compound & case & functional & remark & core-level In 3d binding-energy shift (relative to its element's mean in the defect-free film) [eV] \\
\hline
low-density non-crystalline InGaZnO$_{4}$ (mass density 5.24 g/cm³) & In atom (neighbours O at 2.01, 2.02, 2.11 and 2.12 Å; nearest metal Ga at 3.24 Å; 2.64 Å from the defect) at interstitial H (charge +1; as a hydroxyl; nearest metals Zn at 2.4 Å, In at 2.6 Å, In at 2.9 Å, In at 3.1 Å and Ga at 3.2 Å) & HSE06 ΔSCF on r2SCAN geometries & not checked against measurements; a learned potential made the glass; without the cell's charged background, about 0.2 eV higher per unit of positive charge & 0.76 \\